Crystal	Space group	Case	Theory	Remark	Result
4H-carborundum	-	(N_i + N_C) complex, 4H polytype, charge 0, Cs symmetry, local vibrational mode: the 4th highest of 5, in a phonon gap	r2SCAN	its lab check passed, but had no case like this	Δω_harm (¹⁴N → ¹⁵N at both defect N sites) -6.4 cm^-1
GaN (gallium(III) nitride)	-	point defect N_i, charge -1, Cs symmetry, local vibrational mode: the 3rd highest of 5	r2SCAN	-	Δω_harm (¹⁴N → ¹⁵N at the defect N) -24.9 cm^-1
beta-trisilicon tetranitride	-	(H_i + Vac_Si) complex, charge -3, Cs symmetry, local vibrational mode: the 2nd highest of 2 found about its light atoms, a bend or wag of H across its bond to N	r2SCAN	-	Δω_harm (¹⁴N → ¹⁵N at an N site 1.03 Å from the defect H) -13.1 cm^-1
alpha-quartz SiO2	P3221	C on Si's site next to interstitial Na, charge +1, C1 symmetry, local vibrational mode: the 2nd highest of 5, in a phonon gap	r2SCAN	its lab check passed, but had no case like this	harmonic isotope shift ν(¹³C) − ν(¹²C) for substitution of the defect C atom -14.7 cm^-1
molybdenite (molybdenum(IV) sulfide)	#194	(H_i + C_S) complex, 2H polytype, at the measured lattice, charge -1, C3v symmetry, local vibrational mode: the 2nd highest of 5, a bend or wag of H across its bond to C, 2-fold degenerate	r2SCAN	-	harmonic isotope shift ν(¹³C) − ν(¹²C) for substitution of the defect C atom -3.5 cm^-1
monoclinic hafnium dioxide	#14	(N_i + Ti_Hf) complex, charge +1, C1 symmetry, local vibrational mode: the only one	r2SCAN	its lab check passed, but had no case like this	Δω_harm (¹⁴N → ¹⁵N at the defect N) -15.9 cm^-1; Δω_harm (¹⁶O → ¹⁸O at an O site 1.43 Å from the defect N) -14.1 cm^-1
Si (elemental silicon)	-	(F_i + Au_Si) complex, charge -1, C1 but nearly Cs symmetry, local vibrational mode: the only one, mainly a stretch of Si-F	r2SCAN	-	Δω_harm (²⁸Si→³⁰Si, one Si at 1.63 Å from defect F) -10.0 cm^-1
wurtzite ZnO	P63mc	Li on Zn's site next to N on O's site, charge -1, C3v symmetry, local vibrational mode: the highest of 4, 2-fold degenerate	r2SCAN	its lab check passed, but had no case like this	Δω_harm (¹⁴N → ¹⁵N at the defect N) -17.0 cm^-1
bixbyite indium sesquioxide	-	(H_i + C_O) complex, charge +1, C1 symmetry, local vibrational mode: the 6th highest of 6, in a phonon gap	r2SCAN	its lab check passed, but had no case like this; may lie within the host's longitudinal optical band	harmonic isotope shift ν(¹³C) − ν(¹²C) for substitution of the defect C atom -1.5 cm^-1
GaAs (gallium(III) arsenide)	-	(H_i + Be_Ga) complex, charge 0, C3v symmetry, local vibrational mode: the highest of 4, mainly a stretch of As-H	r2SCAN	rough, as the stretch pulls hard on its neighbours	harmonic frequency shift on replacing the defect's hydrogen with deuterium -606.8 cm^-1; harmonic H/D frequency ratio with the defect's H replaced by D 1.406
ordered Hf0.5Zr0.5O2	#7	(H_i + Y_Zr) complex, polar orthorhombic phase, Hf and Zr in alternate (001) planes, charge 0, C1 symmetry, local vibrational mode: the highest of 3, mainly a stretch of O-H	r2SCAN	-	harmonic frequency shift on replacing the defect's hydrogen with deuterium -974.9 cm^-1; harmonic H/D frequency ratio with the defect's H replaced by D 1.375; Δω_harm (¹⁶O → ¹⁸O at an O site 0.97 Å from the defect H) -11.2 cm^-1
anatase titania	#141	(H_i + Al_Ti) complex, charge 0, C1 symmetry, local vibrational mode: the highest of 2, mainly a stretch of O-H	r2SCAN	-	harmonic frequency shift on replacing the defect's hydrogen with deuterium -976.7 cm^-1; harmonic H/D frequency ratio with the defect's H replaced by D 1.375; Δω_harm (¹⁶O → ¹⁸O at an O site 0.98 Å from the defect H) -11.1 cm^-1
InP (indium(III) phosphide)	-	point defect H_i, charge +1, C3v symmetry, local vibrational mode: the 4th highest of 4 found about its light atoms, mostly of atoms other than the defect's H, in a phonon gap	r2SCAN	its lab check passed, but had no case like this; further local modes may be missing	harmonic frequency shift on replacing the defect's hydrogen with deuterium -2.6 cm^-1; harmonic H/D frequency ratio with the defect's H replaced by D 1.011
monoclinic zirconium oxide	#14	(H_i + F_i) complex, charge +1, C1 symmetry, local vibrational mode: the highest of 2, mainly a stretch of O-H	r2SCAN	-	harmonic frequency shift on replacing the defect's hydrogen with deuterium -976.6 cm^-1; harmonic H/D frequency ratio with the defect's H replaced by D 1.375; Δω_harm (¹⁶O → ¹⁸O at an O site 0.97 Å from the defect H) -11.2 cm^-1
InGaZnO4	P2/m	Si on Ga's site next to a vacancy of O, Ga and Zn ordered in rows, charge +1, C1 but nearly Cs symmetry, local vibrational mode: the highest of 4, mainly a stretch of O-Si	r2SCAN	its lab check passed, but had no case like this	Δω_harm (²⁸Si→³⁰Si at defect Si) -12.4 cm^-1; Δω_harm (¹⁶O → ¹⁸O at an O site 1.63 Å from the defect Si) -21.8 cm^-1
diamond-cubic Ge	Fd-3m	N on Ge's site next to interstitial H, at the measured lattice, charge 0, C3v symmetry, local vibrational mode: the 3rd highest of 4	r2SCAN	-	harmonic frequency shift on replacing the defect's hydrogen with deuterium -12.7 cm^-1; harmonic H/D frequency ratio with the defect's H replaced by D 1.031; Δω_harm (¹⁴N → ¹⁵N at the defect N) -12.1 cm^-1